DFT results

Crystal; Space group; System; experimental value; Method; Calculated band gap [eV]
orthorhombic Mg3Y6Al2In; Immm; +3% [010]/[001] shear strain; -; HSE06; 0.00
orthorhombic TaSi; Immm; -; -; HSE06; 0.00
hexagonal magnesium boron nitride; -; -; -; HSE06; 2.59
Li2H4O2BrI; Pmm2; +1% uniaxial strain along [001]; -; GW (G0W0 from r2SCAN); 6.46
tetragonal Pb3Zn2Te5; I-4m2; in the unit cell of Hg3Zn2Te5; -; HSE06; 0.41
orthorhombic Ca2MgS3; Immm; -; -; r2SCAN; 3.06
RbAu3S2; P-3m1; -; -; PBEsol; 1.43
orthorhombic nickel monoboride (NiB); Pnma; -; NiB (Cmcm): band gap 0 eV (metallic, no gap); WC; 0.00
Ga2AsP; Cm; -; GaP0.5As0.5 (alloy, F-43m): band gap 2.05 eV; HSE12; 2.04
tetragonal SnGeO4; I-4m2; +1% isotropic strain within the (001) plane; -; r2SCAN0; 4.25
trigonal KAgHfF6; P312; -; -; TPSSh; 4.68
rhombohedral HgZn4Se2Te3; R3m; +2.4% [11-20] uniaxial strain, lateral dimensions fixed; -; GW (G0W0 from r2SCAN); 0.60
orthorhombic magnesium sulphate (MgSO4); Cmcm; -; -; r2SCAN; 6.65
NaHf2N3; P-3m1; +0.5% biaxial strain in the (0001) plane; -; HSE06; 2.99
IrPdCuAl; F-43m; -0.5% uniaxial strain along [110]; -; HSE06; 0.00
rhombohedral InGa2AlO6; R-3; -; -; GW (G0W0 from HSE06); 5.30